DFT results

| crystal | system | theory | remark | result |
|---|---|---|---|---|
| one Mn atom on a perfect InSe monolayer without a substrate | where it lands | r2SCAN+rVV10 | this method missed its lab check | magnitude of z relative to the sheet midplane 4.14 Å |
| one In atom on free-standing pristine monolayer 1T-SnS2 | at its deepest site | r2SCAN+rVV10 | - | magnitude of z relative to the sheet midplane 0.37 Å; net Bader charge of In 1.43 e; shortest In-S distance 2.52 Å |
| free-standing monolayer 1H-MoS₂ with a 21.8°, Mo-Mo-bonded 5-7 tilt boundary and one adsorbed Ir atom | at its deepest site | r2SCAN+rVV10 | - | magnitude of z relative to the sheet midplane 1.10 Å; net Bader charge of Ir -0.23 e; Hirshfeld atomic spin moment, Ir 0.00 μ_B; total spin moment of the cell 1 μ_B; shortest Ir-S distance 2.35 Å; shortest Ir-Mo distance 2.46 Å |
| one Hf atom on free-standing graphene with a single C vacancy whose 3 rim atoms are replaced by N | at the transition state for passing through | r2SCAN+rVV10 | - | magnitude of z relative to the sheet midplane 1.32 Å; net Bader charge of Hf 1.77 e; shortest Hf-N distance 1.89 Å; shortest Hf-C distance 2.57 Å; deformation energy of the sheet 4.55 eV |